Calculated properties

* Cu (Fm-3m), F-O pair (F on Cu's site and interstitial O), 108-site supercell, 3.26 Å apart, sharing 1 host neighbour, O beside 6 Cu: DFT-r2SCAN relaxation volume change ΔV_rel on pairing 1.0 Å³, max. displacement of a matrix atom 0.32 Å, Bader charge on F -0.76 e, minimum F-Cu distance 2.17 Å, F off-site displacement 0.67 Å, Bader charge on O -1.14 e
* Al (No. 225), Cu_Al-O_i pair, 108-site supercell, 2.17 Å apart, sharing no host neighbours, O beside 3 Al: DFT-r2SCAN relaxation volume change ΔV_rel on pairing 2.4 Å³, max. displacement of a matrix atom 0.12 Å, Bader charge on Cu -0.98 e, minimum Cu-Al distance 2.53 Å, Cu off-site displacement 0.37 Å, Bader charge on O -1.74 e